First-principles data

LAK ΔSCF on r2SCAN geometries gives a metal with a share of the trapped electrons at an O vacancy holding one H (charge -1; with two electrons trapped on metals) in a-In–Ga–Zn–O with cation ratio In:Ga:Zn = 2:1:1 (remark: not checked against measurements; a learned potential made the glass; most sites may ionize in a larger cell; some sites aren't minima in HSE06; some sites include a lasting rearrangement of the glass; most sites are probably less stable than at charge +1) a 1σ of the Ga 2p CLS (N = 21 sites with Ga as that atom) of 0.26 eV, a 1σ of the In 3d CLS (N = 33 sites with In as that atom) of 0.21 eV and a 1σ of the Zn 2p CLS (N = 5 sites with Zn as that atom) of 0.26 eV. r2SCAN ΔSCF on r2SCAN+rVV10 geometries predicts that a Cl atom (bonded to Zr; one of 2 alike) of intact adsorbed ZrCl4 on fluorine-terminated m-HfO₂(001) with a bridging F density of 7.6 nm⁻² (surface coverage 0.95 nm⁻²) (remark: its lab check passed, but had no case like this; one of several forms of this termination; the surface is metastable, as it has a lower form) has an EB(Cl 2p3/2) (adsorbate-free surface E_vac = 0, calibrated to one experimental line) of 204.24 eV. r2SCAN gives a Ga atom (bonded to 4 O at 1.83 to 1.95 Å) in indium gallium oxide (amorphous, 1 In per 2 Ga) (no defects, quench #3) (remark: such values missed their lab check; a learned potential made the glass) a ⁷¹Ga QCC (C_Q) of 22.6 MHz and an asymmetry ηQ of the quadrupole coupling tensor of 0.62. rev-vdW-DF2 gives the reaction Rh(CH2CHCHCH2)Cp(g) + 15/2 H2(g) → Rh(s) + CH2CHCHCH2(g) + 5 CH4(g) (remark: this method missed its lab check, putting depositions too far uphill) a reaction energy from total electronic energies of -6.13 eV, a reaction free energy at 200 °C with each gas at 1 bar of -4.00 eV, a reaction free energy at 300 °C with each gas at 1 bar of -3.80 eV and a reaction free energy at 400 °C with each gas at 1 bar of -3.56 eV. RPBE gives the Mo(110)/BCC Ta(110) coincidence interface doped with Fe (one solute per 0.63 nm² of interface, lattice-matched at 9:8 surface cells with a 19.5° twist, mismatch strain of 1.1% and 1.1% taken up by Ta) (remark: not checked against measurements; an idealized interface, with no sites tried inside the Ta; an atom of the conductor has entered the other material) an E_seg,min (from a bulk Mo substitutional site, negative if bound) of -0.78 eV. r2SCAN predicts that amorphous ZrO₂ with one added Sn atom (q = 0, average of the lowest-energy sites of the cells) (remark: a learned potential made the glass) has a Bader partial charge of tin of 0.61 e and a net spin magnetization of 0.0 μB. r2SCAN+rVV10 with HSE06 band edges + a hydrogenic model with r2SCAN's band mass gives Sc(Mo) in rhombohedral MoS₂ (remark: less sure for a partly filled d or f shell; this method missed its lab check) an acceptor ionization energy (0/−1) of 0.08 eV and a (0/−1) acceptor level below the conduction band of 1.34 eV. HSE06-D3(BJ)//r2SCAN+rVV10 gives the etch step (*N)2(*NH)SiCl + Cl2(g) → (*N)(*NH)SiCl2 + *NCl (Cl2 breaking the Si-N back bond (to *N)) on NH₂/NH-terminated β-Si₃N₄(0001) (6.0 NH₂/nm², 6.0 NH/nm²) (in-plane cell area of 1.50 nm²) (remark: not checked against measurements) an adsorption energy ΔE_ads of the unreacted species (more negative = more strongly bound) of -0.56 eV, a relative energy of the product (separated reactants = 0) of 3.00 eV and a reaction energy ΔE at the best site identified (product minus isolated reactants) of 2.45 eV. PBEsol on HSE06 geometries gives Fe on Ga's site next to Ge on Ga's site in wurtzite GaN (P63mc) (charge +1, spin 5/2, about Cs symmetry, nucleus: Ga with 4 N at 1.93 to 1.99 Å, 3.18 Å from the atom with the most spin, mean of 2 alike) a nuclear quadrupole coupling constant (NQCC) of gallium-69 of 11.6 MHz and a N↑ − N↓ in the atom's Voronoi cell of 0.014 electrons. rev-vdW-DF2 predicts that solid Hf(C5H9N2)4 (C5H9N2 has SMILES CC(=N)C=C(C)[NH-]) (molecular crystal, space group P21/c, 8 formula units per primitive cell, hypothetical packing copied from the Zr analogue) has a ⟨Hf–N⟩ of 2.279 Å, a shortest intermolecular C···H distance of 2.68 Å, a shortest intermolecular N···H distance of 2.64 Å, a min. intermol. H-H dist. of 2.24 Å and a shortest intermolecular Hf···C distance of 4.40 Å. r2SCAN gives an O atom (bonded to 2 In and 2 Zn; 3.98 Å from the defect) at interstitial H (charge -1; as a hydroxyl; nearest metals Zn at 2.3 Å, Zn at 2.5 Å, In at 2.6 Å, In at 2.6 Å and In at 2.8 Å) in indium zinc oxide (amorphous, 1 In per 2 Zn) (remark: not checked against measurements; a learned potential made the glass; it may ionize in a larger cell; metals trap two of the electrons, and in HSE06 such forms are almost never as stable as charge +1; includes a lasting rearrangement of the glass; without the cell's charged background, about 0.2 eV higher per unit of positive charge; with the core hole its sign may differ) an O 1s binding energy shift in the initial-state approximation, relative to the O mean in the pristine film of 0.04 eV and an O 1s BE shift (initial state only, same atom, defective minus pristine) of 0.13 eV. ωB97M-V/SMD//B3LYP-D4 predicts that the third intermediate in the aqueous cleavage of the Si-Si bond of SiF3-SiH2SiH3 (a cluster model of silicon) by F⁻ (3 further explicit waters, etchant at 1 mol/L, associative path; at this point: with the bond broken and a new group on the center) has an IAO charge on the central Si atom of 2.08 e, an IAO partial charge of the leaving silicon atom of -0.33 e and a bond order (Wiberg) of the new Si–O linkage of 0.59. LAK ΔSCF on r2SCAN geometries predicts that an O atom (of a hydroxyl; neighbours Ga at 1.95 Å (which has 5 O), In at 2.12 Å (6 O); H at 0.982 Å; 0.98 Å from the defect) at interstitial H (charge +1; as a hydroxyl; nearest metals Ga at 2.3 Å, Ga at 2.6 Å, In at 2.8 Å, Zn at 2.9 Å and In at 3.0 Å) in amorphous InGaZnO4 (cooled at 3 K/ps) (remark: a learned potential made the glass; includes a lasting rearrangement of the glass; without the cell's charged background, about 0.2 eV higher per unit of positive charge) has an O 1s XPS binding energy shift vs. the mean over O atoms in the defect-free film of 0.91 eV. rev-vdW-DF2 gives adsorbed Al(C₂H₅)₃ on the Al-terminated ZrAl₃(110) slab in the D0₂₃ structure (remark: some starts fell apart, so it may be short-lived) a nearest-neighbour distance from adsorbate Al to surface Al of 2.64 Å, a d_min(Al–Zr), adsorbate Al to surface Zr of 2.97 Å, a d_min(C–Al), adsorbate C to surface Al of 2.15 Å, a maximum Al–C bond distance in the adsorbate of 2.37 Å and a d_C–C of the adsorbed species of 1.53 Å. LAK on r2SCAN geometries predicts that an In atom (neighbours O at 2.04, 2.10 and 2.12 Å; nearest metal Ga at 3.12 Å; 1.94 Å from the defect) with the most spin in its sphere at an O vacancy holding one H (charge 0; as H on metal; the missing O was bonded to 2 In and 2 Zn; nearest metals In at 1.9 Å, Zn at 2.2 Å, In at 2.3 Å, Zn at 2.3 Å and In at 3.3 Å) in a-In–Ga–Zn–O with cation ratio In:Ga:Zn = 4:2:3 (remark: a learned potential made the glass; this form is never the stable one in HSE06) has a s-channel spin population in the atom's projector augmented-wave sphere of 0.120 electrons, an α minus β p-electron population in the atom's PAW sphere of 0.093 electrons and a l = 2 spin population in the atom's PAW augmentation sphere of 0.000 electrons. RPBE//rev-vdW-DF2 predicts that Al(C₂H₅)₃* → Al(C₂H₅)₂* + C₂H₅* on Ta-precovered, Al-terminated Al₃Ta(110) (17.9 Ta/nm²) (A = 1.4 nm²) (remark: an adsorbed state may be short-lived; it may split as it lands; no saddle, as the path falls straight to the products; the top lies below the separated reactants or products) has an energy barrier of the proposed pathway from the adsorbed reactant of -0.25 eV.